First-principles data

When the cubic AlP(1 1 0) surface (5.8 Å film) is calculated with SevenNet-l3i5 (machine-learned potential), the specific surface energy is 0.95 J m-2.